Calculated properties

| Formula | Space group | Functional | Remark | Result |
|---|---|---|---|---|
| LaAu4InAl2 | #166 | r2SCAN | - | principal component of the electric field gradient at the lanthanum site -1.37 ×10²¹ V/m²; La quadrupolar asymmetry parameter ηQ 0.00; magnitude of the La quadrupole coupling constant 6.84 MHz; highest La NQR frequency 1.47 MHz; principal component of the electric field gradient at the indium site -0.90 ×10²¹ V/m²; In quadrupolar asymmetry parameter ηQ 0.00 |
| ordered Sr1.5Ca0.5Mg | #123 | r2SCAN | metallic, and in good metals electrons carry most of the heat | electron thermal conductivity ke at 300 K (WF law) 31 W/m-K; K/μ 1.67; compressional wave velocity 3.68 km s⁻¹; vt 2.12 km s⁻¹; average elastic wave velocity vm 2.36 km s⁻¹; T_Debye 203 K; minimum lattice thermal conductivity κ_min 0.37 W/m-K |
| Ti3V3Pt2 | #155 | r2SCAN | - | ΔEf -0.61 eV per atom |
| Ba3ScBi3 | #14 | r2SCAN+rVV10 | - | ⟨V_Bader⟩(Ba) 32.6 Å³; ⟨V_Bader⟩(Sc) 14.2 Å³; ⟨V_Bader⟩(Bi) 61.3 Å³ |
| ZnIn2SnAs4 | I-42m | r2SCAN+rVV10 | - | band gap pressure coefficient 77.0 meV/GPa; calculated change in band gap per unit volumetric strain -4.79 eV; calculated aV (lowest direct gap) -4.79 eV; hydrostatic bulk modulus 62.2 GPa |
| TaV4Mo | F-43m | r2SCAN | - | volume per atom 14.5 Å³/atom |
| ScNbB3 | Cmcm | r2SCAN | - | average QTAIM charge of Sc 1.58 e; average QTAIM charge of Nb 1.09 e; average QTAIM charge of B -0.89 e |
| Tl4OBr2 | #11 | r2SCAN+rVV10 | - | nearest-neighbour bond length d(Tl–O) 2.27 angstrom; nearest-neighbour bond length d(Tl–Br) 3.25 angstrom |
| K2PoCl8 | #12 | r2SCAN | - | r2SCAN band gap without spin-orbit coupling 3.25 eV |
| Cs3Pb2F7 | #139 | r2SCAN | - | electron band mass 0.60 m₀ |
| Y2Ni4ZnGe3 | #115 | r2SCAN | - | C_abs/V of a small sphere in water (400–700 nm) 23 μm²/μm³; C_abs/V of a small sphere in water (700–1350 nm) 7.1 μm²/μm³ |
| In4BiTe2 | I41/amd | r2SCAN+rVV10 | - | interband part of Im ε(ω) at a photon energy of 3 eV 16; interband part of Im ε(ω) at a photon energy of 5 eV 4.9 |
| GdScO2 | #166 | r2SCAN | - | stiffness matrix element C11 179 GPa; stiffness matrix element C12 63.8 GPa; stiffness matrix element C13 90.1 GPa; stiffness matrix element C33 263 GPa; stiffness matrix element C44 54.4 GPa; stiffness matrix element C14 -12.4 GPa |
| TiIrAl3 | #221 | r2SCAN | - | Drude plasma energy ħΩ_p 2.00 eV; rms Fermi velocity ⟨v_F²⟩^(1/2) 2.16 ×10⁵ m/s; interconnect figure of merit ρλ 29.9 ×10⁻¹⁶ Ω m² |
| Cs3AlTi2O7 | C2/c | r2SCAN | - | density of states effective mass for electrons 9.9 m₀; effective density of states in the conduction band at 300 K 7.8e+20 per cm³; spacing of the two lowest CBs 0.00 eV; hole effective mass mh* 11 m₀; hole DOS effective mass 14 m₀; effective density of states in the valence band at 300 K 1.4e+21 per cm³ |
| Hf3Co7Ni2 | #166 | r2SCAN | - | ⟨V_Bader⟩(Hf) 13.6 Å³; ⟨V_Bader⟩(Co) 13.0 Å³; ⟨V_Bader⟩(Ni) 12.5 Å³ |